Computed values

Q: What does r2SCAN+rVV10 give for a (-201) slab in vacuum with 6 cation layers cleaved from bulk θ-Al2O3 (space group C2/m) (indexing cell: 11.8 × 2.9 × 5.6 Å, adsorbates: none) (remark: not checked against measurements)?
A: The spacing between cation layers 1 and 2 (counted from the surface, mean of both faces) is 1.591 Å, the spacing between cation layers 2 and 3 (counted from the surface, mean of both faces) is 2.798 Å and the spacing between cation layers 3 and 4 (counted from the surface, mean of both faces) is 1.711 Å.

Q: What does ωB97M-V/C-PCM//B3LYP-D4 give for aqueous-phase scission of the tin–oxygen bond in Sn(OH)3-OSn(OH)3 (a molecular model for SnO2) by NH3 (plus 3 explicit H2O, etchant conc. 1 M, route beginning with attachment of the incoming group to the metal) (remark: this method missed its lab check; the change with temperature is unreliable; the metal has fewer neighbors than in many solids, so may react far more easily than its film; the metal may hold too few waters; ωB97M-V's barriers on metals are below measured ones; forms with a further bridge, which can be much lower, were left out)?
A: The log10 of the Eyring rate per bond in s⁻¹ (80 °C, 1 mol/L of etchant) is 3.9.

Q: What does r2SCAN+rVV10 give for the etch step HF(g) → F (on 1 In) + H (on 1 As) (HF splitting its H-F bond, starting over In and As) on uncovered In0.5Ga0.5As (110) crystal face (1.46 nm² slab model) (remark: the alloy is an ordered stand-in)?
A: The change in the cell's outward dipole (at the transition state, from the surface before the step) is -0.10 e Å and the change in the cell's outward dipole (with the products adsorbed, from the surface before the step) is -0.18 e Å.

Task: estimate the DFT-PBEsol result for AlN, layered hexagonal structure, planar layers (constrained) (-1% biaxial strain relative to the wurtzite phase's (0001) plane) (remark: not checked against measurements).
Answer: energy relative to the wurtzite film 478.8 meV per formula unit

Q: What does DFT-r2SCAN give for an O atom (bonded to 1 In, 1 Ga and 1 Zn; 2.78 Å from the defect) at an O vacancy holding two H (charge 0; as two H on metals; the missing O was bonded to 1 In and 2 Ga; nearest metals Ga at 1.6 Å, In at 2.2 Å, Ga at 2.5 Å, Zn at 2.9 Å and Ga at 3.6 Å) in low-density a-InGaZnO4 model with ρ = 5.53 g·cm⁻³ (remark: such values missed their lab check; a learned potential made the glass)?
A: The quadrupole coupling C_Q of ¹⁷O is 5.32 MHz and the field-gradient asymmetry η is 0.43.

Task: estimate the LDA on r2SCAN+rVV10 geometries result for a freestanding (111)-oriented Hf0.5Zr0.5O2 thin film 8 cation layers thick, cut from the ferroelectric orthorhombic Pca2_1 phase (polar axis along c, alternating Hf and Zr planes, 4 H2O adsorbed per 45 Å² surface cell on each side) (remark: not checked against measurements; includes the effect of the field from its faces' net charge).
Answer: excess energy per surface area (mean of both faces, relative to the crystal and free H2O at 0 K) -0.507 J/m² and energy relative to the bulk monoclinic (P21/c) phase and free H2O at 0 K -46.5 meV per cation

Q: What does optB88-vdW//rev-vdW-DF2 give for the reaction MoO2* → MoO* + O* on Mo(111) (remark: this method puts whole depositions too far uphill)?
A: The reaction energy (each species adsorbed separately) is 0.49 eV.

Task: estimate the B2GP-PLYP-D3(BJ)//ωB97X-D3(BJ) result for gaseous ZnMeF (name: fluoro(methyl)zinc) (remark: not checked against measurements; the ion is at best metastable; a dipole-bound anion wouldn't show in this basis).
Answer: adiabatic electron affinity -0.07 eV

Q: What does r2SCAN+rVV10 give for the reaction HfCl3* → HfCl2* + Cl* (further dissociation; following HfCl4 → HfCl3* + Cl*; the grafted Hf is bonded to three N of the surface) on β-Si3N4(0001) without adsorbates (lateral cell area of 1.50 nm²)?
A: The Hf-Cl distance at the transition state (a bond that the reaction breaks) is 3.54 Å and the lower bound on the transition state's imaginary frequency is 58 cm-1.

Q: What does r2SCAN ΔSCF give for an In atom (with a share of the trapped electrons; neighbours O at 2.13, 2.21, 2.29 and 2.36 Å; nearest metal Zn at 2.83 Å; 1.67 Å from the defect) at an O vacancy (charge 0; the missing O was bonded to 2 In and 1 Zn; nearest metals Zn at 1.7 Å, In at 1.7 Å, In at 2.1 Å, In at 3.2 Å and In at 3.4 Å) in amorphous oxide of In and Zn in the atomic ratio 1:1 (remark: not checked against measurements; a learned potential made the glass)?
A: The core-level In 3d binding-energy shift (relative to its element's mean in the defect-free film) is -0.07 eV.

Task: estimate the B2GP-PLYP-D3(BJ)//ωB97X-D3(BJ) result for the gas-phase dissociation Te(SiMe3)Cl → TeCl + SiMe3 (remark: not checked against measurements).
Answer: bond dissociation energy at 0 K 2.89 eV

Task: estimate the DFT-HSE06 result for a water impurity in amorphous Ga2O3 (one extra H2O, in molecular form or as two OH groups) (at a site beside a void where it rests at charge 0 as two hydroxyls, with O bonded to Ga at 1.93 Å, Ga at 2.07 Å, Ga at 2.23 Å, and O bonded to Ga at 1.98 Å, Ga at 2.05 Å) (remark: a learned potential made the glass; not checked against measurements, and a related check on crystals missed; one site in one model).
Answer: energy as two hydroxyls less that as the whole molecule -0.25 eV